DFT results

According to r²SCAN+D3(BJ)-ATM, NaLi2Se3S6 in Imm2 (remark: doubtful: the cell and its end members may not have kept one structure) has an energy of mixing from NaLi2Se9 and NaLi2S9 in the Imm2 structure of 4.960 meV/atom.